At the harmonic transition-state theory on rev-vdW-DF2 level, the reaction N2H4* + F* → NH2NH* + HF* on Ir(100) (remark: this method missed its lab check on barriers; a lower minimum lies just before the saddle) shows a log10 of the forward rate constant in s⁻¹ at 200 °C, per site at unit coverages of 12.6, a log10 of the forward rate constant in s⁻¹ at 300 °C, per site at unit coverages of 12.9 and a log10 of the forward rate constant in s⁻¹ at 400 °C, per site at unit coverages of 13.1.
At the harmonic transition-state theory on RPBE//rev-vdW-DF2 level, the reaction Rh(MeCp)(chd)* → Rh(cyclo[C(CH2)CHCHCHCH])(chd)* + H* on Rh(211) precovered with 7.3 CO per nm² (1.78 nm² cell, chd: 1,3-cyclohexadiene) (remark: the barrier may be too high, as the path starts above the reactants' lowest state; may be too fast, as any rise to the separated fragments isn't counted; the reactant is unbound in this method, so this means little) shows a log10 k_fwd (s⁻¹) at 200 °C of 6.3, a log10 k_fwd (s⁻¹) at 300 °C of 7.3 and a log10 k_fwd (s⁻¹) at 400 °C of 8.0.
At the harmonic transition-state theory on optB88-vdW//rev-vdW-DF2 level, CH3OH* → CH2OH* + H* on Ru(10-15) precovered with 1.2 dmbd nm⁻² (1.69 nm² cell, dmbd: 2,3-dimethylbutadiene) (remark: the same calculation in rev-vdW-DF2 missed its lab check on clean surfaces' barriers) shows a log10 k_fwd (s⁻¹) at 200 °C of 8.2, a log10 k_fwd (s⁻¹) at 300 °C of 8.8, a log10 k_fwd (s⁻¹) at 400 °C of 9.2 and a log10 of the reverse rate constant in s⁻¹ at 300 °C, per site at unit coverages of 4.4.
According to harmonic transition-state theory on r²SCAN+rVV10//rev-vdW-DF2, MoOCl3* dissociation to MoOCl2* + Cl* on CO/Mo(110) with 10.7 CO species/nm² (1.12 nm² of surface per periodic cell) (remark: the same calculation in rev-vdW-DF2 missed its lab check on clean surfaces' barriers; an adsorbed state may be short-lived; it may split as it lands; the saddle has no imaginary mode on a rigid slab; may be too fast, as any rise to the separated fragments isn't counted) has a log10 k_fwd (s⁻¹) at 200 °C of 13.0, a log10 k_fwd (s⁻¹) at 300 °C of 13.1 and a log10 k_fwd (s⁻¹) at 400 °C of 13.1.